crystal	symmetry	functional	result
K3Rh2Cl9	P63/mmc, #194	r2SCAN+rVV10	density-of-states mass of conduction electrons 3.0 m_0; effective density of states at the conduction band edge at 300 K 1.3e+20 cm^-3; energy difference between the first and second conduction bands 0.00 eV; hole mass 6.8 m_0; m*_DOS,h 13 m_0; hole effective density of states (Nv) at 300 K 1.2e+21 cm^-3
CsCl-type CsF	Pm-3m	r²SCAN	density-of-states mass of conduction electrons 1.1 m_0; effective density of states at the conduction band edge at 300 K 3.1e+19 cm^-3; energy difference between the first and second conduction bands 0.00 eV; hole mass 5.2 m_0; m*_DOS,h 13 m_0; hole effective density of states (Nv) at 300 K 1.1e+21 cm^-3
C14H12N2O4Pb	P-1	r2SCAN+rVV10	density-of-states mass of conduction electrons 4.9 m_0; effective density of states at the conduction band edge at 300 K 2.7e+20 cm^-3; energy difference between the first and second conduction bands 0.01 eV; hole mass 27 m_0; m*_DOS,h 11 m_0; hole effective density of states (Nv) at 300 K 9.2e+20 cm^-3
Hg3PuTe2F6	C2/m, #12	r2SCAN+rVV10	density-of-states mass of conduction electrons 15 m_0; effective density of states at the conduction band edge at 300 K 1.4e+21 cm^-3; separation between the lowest conduction band and the next one of the same spin 0.16 eV; absolute energy difference between the majority- and minority-spin conduction band edges 0.72 eV; hole mass 0.89 m_0; m*_DOS,h 2.0 m_0
CsGeVI6	C2, #5	r2SCAN+U+rVV10	density-of-states mass of conduction electrons 6.9 m_0; effective density of states at the conduction band edge at 300 K 4.5e+20 cm^-3; separation between the lowest conduction band and the next one of the same spin 1.26 eV; absolute energy difference between the majority- and minority-spin conduction band edges 1.62 eV; hole mass 1.9 m_0; m*_DOS,h 2.1 m_0
ordered TlI0.5Br1.5	Ibam, #72	r2SCAN+rVV10	density-of-states mass of conduction electrons 3.8 m_0; effective density of states at the conduction band edge at 300 K 1.9e+20 cm^-3; energy difference between the first and second conduction bands 0.00 eV; hole mass 1.1 m_0; m*_DOS,h 1.0 m_0; hole effective density of states (Nv) at 300 K 2.6e+19 cm^-3
NaZnAs	P4/nmm, #129	r²SCAN	density-of-states mass of conduction electrons 0.51 m_0; effective density of states at the conduction band edge at 300 K 9.1e+18 cm^-3; energy difference between the first and second conduction bands 0.10 eV; hole mass 0.38 m_0; m*_DOS,h 1.8 m_0; hole effective density of states (Nv) at 300 K 6.3e+19 cm^-3
KBiP2S6	P21, #4	r²SCAN	density-of-states mass of conduction electrons 8.1 m_0; effective density of states at the conduction band edge at 300 K 5.7e+20 cm^-3; energy difference between the first and second conduction bands 0.03 eV; hole mass 2.0 m_0; m*_DOS,h 2.2 m_0; hole effective density of states (Nv) at 300 K 8.3e+19 cm^-3
C16H10Cl2N2O4	P21/c	r2SCAN+rVV10	density-of-states mass of conduction electrons 5.7 m_0; effective density of states at the conduction band edge at 300 K 3.4e+20 cm^-3; energy difference between the first and second conduction bands 0.00 eV; hole mass 10 m_0; m*_DOS,h 9.5 m_0; hole effective density of states (Nv) at 300 K 7.4e+20 cm^-3
C11H10ClNO2S	P-1	r2SCAN+rVV10	density-of-states mass of conduction electrons 6.3 m_0; effective density of states at the conduction band edge at 300 K 4e+20 cm^-3; energy difference between the first and second conduction bands 0.02 eV; hole mass 3.9 m_0; m*_DOS,h 7.4 m_0; hole effective density of states (Nv) at 300 K 5e+20 cm^-3
FeV5(PO4)6	P1, #1	r2SCAN+U	density-of-states mass of conduction electrons 18 m_0; effective density of states at the conduction band edge at 300 K 1.9e+21 cm^-3; separation between the lowest conduction band and the next one of the same spin 0.84 eV; absolute energy difference between the majority- and minority-spin conduction band edges 0.04 eV; hole mass 27 m_0; m*_DOS,h 12 m_0
K2Np3O8(SeO3)2	P-1, #2	r²SCAN	density-of-states mass of conduction electrons 16 m_0; effective density of states at the conduction band edge at 300 K 1.5e+21 cm^-3; separation between the lowest conduction band and the next one of the same spin 0.08 eV; m*_DOS,h 21 m_0; hole effective density of states (Nv) at 300 K 2.4e+21 cm^-3; VB1–VB2 splitting in the spin channel of the VBM 0.01 eV
RbPdAsS4	I4/mcm, #140	r2SCAN+rVV10	density-of-states mass of conduction electrons 1.4 m_0; effective density of states at the conduction band edge at 300 K 4.2e+19 cm^-3; energy difference between the first and second conduction bands 0.39 eV; hole mass 2.6 m_0; m*_DOS,h 2.6 m_0; hole effective density of states (Nv) at 300 K 1e+20 cm^-3
Sr5(BO3)3Cl	C2221, #20	r²SCAN	density-of-states mass of conduction electrons 0.57 m_0; effective density of states at the conduction band edge at 300 K 1.1e+19 cm^-3; energy difference between the first and second conduction bands 0.93 eV; hole mass 3.6 m_0; m*_DOS,h 5.4 m_0; hole effective density of states (Nv) at 300 K 3.2e+20 cm^-3
SrRhCuH6	P312, #149	r²SCAN	density-of-states mass of conduction electrons 1.1 m_0; effective density of states at the conduction band edge at 300 K 3.1e+19 cm^-3; energy difference between the first and second conduction bands 2.89 eV; hole mass 0.60 m_0; m*_DOS,h 0.95 m_0; hole effective density of states (Nv) at 300 K 2.3e+19 cm^-3
bismuth(III) phosphate (BiPO4)	I41/amd, #141	r²SCAN	density-of-states mass of conduction electrons 4.5 m_0; effective density of states at the conduction band edge at 300 K 2.4e+20 cm^-3; energy difference between the first and second conduction bands 0.29 eV; hole mass 1.6 m_0; m*_DOS,h 4.8 m_0; hole effective density of states (Nv) at 300 K 2.7e+20 cm^-3
Na3Pb2PaSe6	C2/m, #12	r2SCAN+rVV10	density-of-states mass of conduction electrons 25 m_0; effective density of states at the conduction band edge at 300 K 3.1e+21 cm^-3; energy difference between the first and second conduction bands 0.12 eV; hole mass 0.67 m_0; m*_DOS,h 1.5 m_0; hole effective density of states (Nv) at 300 K 4.8e+19 cm^-3
Na4AgBr5	R-3m, #166	r2SCAN+rVV10	density-of-states mass of conduction electrons 0.40 m_0; effective density of states at the conduction band edge at 300 K 6.3e+18 cm^-3; energy difference between the first and second conduction bands 1.00 eV; hole mass 3.0 m_0; m*_DOS,h 4.8 m_0; hole effective density of states (Nv) at 300 K 2.7e+20 cm^-3
KBiMnBr6	P-31c, #163	r2SCAN+U+rVV10	density-of-states mass of conduction electrons 2.2 m_0; effective density of states at the conduction band edge at 300 K 8.1e+19 cm^-3; separation between the lowest conduction band and the next one of the same spin 0.00 eV; hole mass 22 m_0; m*_DOS,h 14 m_0; hole effective density of states (Nv) at 300 K 1.3e+21 cm^-3
Rb5NpS6	C2/m	r2SCAN+rVV10	density-of-states mass of conduction electrons 32 m_0; effective density of states at the conduction band edge at 300 K 4.5e+21 cm^-3; energy difference between the first and second conduction bands 0.39 eV; hole mass 4.8 m_0; m*_DOS,h 6.9 m_0; hole effective density of states (Nv) at 300 K 4.5e+20 cm^-3
CaMnAl4SiO3(PO4)3(OH)5	C2/m, #12	r2SCAN+U	density-of-states mass of conduction electrons 0.80 m_0; effective density of states at the conduction band edge at 300 K 1.8e+19 cm^-3; separation between the lowest conduction band and the next one of the same spin 0.04 eV; m*_DOS,h 17 m_0; hole effective density of states (Nv) at 300 K 1.7e+21 cm^-3; VB1–VB2 splitting in the spin channel of the VBM 0.61 eV
TeS7Cl2	Pnma	r2SCAN+rVV10	density-of-states mass of conduction electrons 3.7 m_0; effective density of states at the conduction band edge at 300 K 1.8e+20 cm^-3; energy difference between the first and second conduction bands 0.00 eV; hole mass 2.4 m_0; m*_DOS,h 3.3 m_0; hole effective density of states (Nv) at 300 K 1.5e+20 cm^-3
Mg2TaN3	C2/m, #12	r²SCAN	density-of-states mass of conduction electrons 0.50 m_0; effective density of states at the conduction band edge at 300 K 9e+18 cm^-3; energy difference between the first and second conduction bands 1.25 eV; hole mass 0.80 m_0; m*_DOS,h 1.3 m_0; hole effective density of states (Nv) at 300 K 3.5e+19 cm^-3
Rb2CaCuCl5	Cmc21	r2SCAN+rVV10	density-of-states mass of conduction electrons 0.45 m_0; effective density of states at the conduction band edge at 300 K 7.5e+18 cm^-3; energy difference between the first and second conduction bands 0.37 eV; hole mass 3.5 m_0; m*_DOS,h 6.3 m_0; hole effective density of states (Nv) at 300 K 3.9e+20 cm^-3